| Crystal | Symmetry | System | Method | Result |
|---|---|---|---|---|
| rhombohedral Br2SeSr2 | R-3m | two-dimensional (2D) nanosheet, number of layers: 2 | vdW-DF-C09 | calculated band gap 3.69 eV |
| Y5RhAu4 | P4/mmm | - | r2SCAN+SOC | density of states within about 0.4 eV of the Fermi level 0.574 states/eV per atom |